DFT results

r2SCAN gives the Σ5 (310)[001] symmetric tilt grain boundary in rock-salt ZrN (remark: not checked against measurements) a GB energy of 1.948 J m⁻² and an interfacial excess volume per unit area of 0.68 Å. ωB97X-D3(BJ) predicts that gaseous TiCp(NMe2)⁻ (quartet, anion of: (cyclopentadienyl)(dimethylamido)titanium) (remark: a ground state's spin is unsure; more diffuse functions might bind the anion more) has a distance from central Ti to ligand C of 2.364 Å, an internuclear separation R(Ti–N) of 2.043 Å and a Cp(centroid)–Ti–N of 179 degrees.